crystal  space group  functional  result
N8 Ti4 V3  R-3m, #166  DFT-r2SCAN  density ρ 5.28 g/cm3; ΔE vs. competing phases 65 meV per atom; E_coh 6.28 eV/atom; Fermi-level density of states 0.29 per eV per atom
Cr1 O4 Se1 Sn1  P1, #1  r2SCAN+U+rVV10  density ρ 5.63 g/cm3; ΔE vs. competing phases 90 meV per atom; Fermi-level density of states 0.06 per eV per atom